First-principles data

Calculations on the gas-phase dissociative ionization e⁻ + GeH3(NEtMe) → GeH3 + NEtMe⁺ (rearranged) + 2 e⁻ with r2SCAN-D4//ωB97X-D3(BJ) (remark: not checked against measurements) yield a thermochemical threshold energy at 0 K of 8.05 eV.
Calculations on the gas-phase dissociative ionization e⁻ + GeMe3I → GeMe3⁺ + I + 2 e⁻ with B2GP-PLYP-D3(BJ)//ωB97X-D3(BJ) (remark: not checked against measurements) yield a thermochemical threshold energy at 0 K of 9.48 eV.
With ωB97M-V//ωB97X-D3(BJ), we obtain for the gas-phase ion-pair formation e⁻ + Hf(OMe)4(NCMe) → Hf(OMe)3(NCMe)⁺ + OCH3⁻ + e⁻ (NCMe: acetonitrile) (remark: not checked against measurements) a thermochemical threshold energy at 0 K of 7.38 eV.
With PBE0-D3(BJ)//ωB97X-D3(BJ), we obtain for the gas-phase ion-pair formation e⁻ + MoCp2Me → MoCp2⁺ + CH3⁻ + e⁻ (remark: not checked against measurements) a thermochemical threshold energy at 0 K of 7.61 eV.
With PBE0-D3(BJ)//ωB97X-D3(BJ), we obtain for the gas-phase dissociative ionization e⁻ + ZrOI2 → ZrI2 + O⁺ + 2 e⁻ (remark: not checked against measurements) a thermochemical threshold energy at 0 K of 21.24 eV.
With ωB97M-V//ωB97X-D3(BJ), we obtain for the gas-phase dissociative electron attachment e⁻ + ZrCp(NH2)2 → Zr(NH2)2⁻ + Cp (remark: not checked against measurements) a thermochemical threshold energy at 0 K of 4.11 eV.
Calculations on the gas-phase ion-pair formation e⁻ + ZnCl(NH2) → ZnCl⁺ + NH2⁻ + e⁻ with B2GP-PLYP-D3(BJ)//ωB97X-D3(BJ) (remark: not checked against measurements) yield a thermochemical threshold energy at 0 K of 11.73 eV.
Calculations on dissociative electron ionisation of an isolated WSCl₂ molecule giving neutral WSCl, Cl⁺ and 2 outgoing electrons with ωB97M-V//ωB97X-D3(BJ) (remark: not checked against measurements; a ground state's spin is unsure) yield a thermochemical threshold energy at 0 K of 17.53 eV.
Calculations on dissociative electron ionisation of an isolated HCOOH molecule giving neutral O₂CH, H⁺ and 2 outgoing electrons (parent molecule: formic acid) with PBE0-D3(BJ)//ωB97X-D3(BJ) yield a thermochemical threshold energy at 0 K of 18.18 eV.
With ωB97M-V//ωB97X-D3(BJ), we obtain for dissociative electron ionisation of isolated CF₃CH₂I (products: CF₃, CH₂I⁺, 2 e⁻) (parent molecule: 1,1,1-trifluoro-2-iodoethane) a thermochemical threshold energy at 0 K of 12.53 eV.
With B2GP-PLYP-D3(BJ)//ωB97X-D3(BJ), we obtain for dissociative electron ionisation of an isolated MoBr₂ molecule giving neutral MoBr, Br⁺ and 2 outgoing electrons (remark: not checked against measurements) a thermochemical threshold energy at 0 K of 15.03 eV.
With r2SCAN-D4//ωB97X-D3(BJ), we obtain for the gas-phase EI fragmentation ZrCl(NH₂)₃ + e⁻ → [Zr(NH₂)₃]⁺ + Cl + 2e⁻ (remark: not checked against measurements) a thermochemical threshold energy at 0 K of 10.95 eV.
Calculations on the gas-phase dissociative electron attachment e⁻ + PhCHO → C7H5O (SMILES O=[C]c1ccccc1) + H⁻ (parent molecule: benzaldehyde) with r2SCAN-D4//ωB97X-D3(BJ) (remark: not checked against measurements) yield a thermochemical threshold energy at 0 K of 3.01 eV.
Calculations on the gas-phase ion-pair formation e⁻ + AlCl2(NEtMe) → AlCl(NEtMe)⁺ (rearranged) + Cl⁻ + e⁻ with CCSD(T)//ωB97X-D3(BJ) (remark: not checked against measurements) yield a thermochemical threshold energy at 0 K of 8.21 eV.
With r2SCAN-D4//ωB97X-D3(BJ), we obtain for dissociative electron ionisation of an isolated Ti(SH)₄ molecule into Ti(SH)₃⁺, neutral SH and 2 outgoing electrons (remark: not checked against measurements) a thermochemical threshold energy at 0 K of 10.78 eV.
With CCSD(T)//ωB97X-D3(BJ), we obtain for the gas-phase dissociative ionization e⁻ + HfEt(NMe2) → HfEt⁺ (rearranged) + NMe2 + 2 e⁻ (remark: not checked against measurements; the spin-orbit correction may lower a closed shell slightly too much) a thermochemical threshold energy at 0 K of 10.51 eV.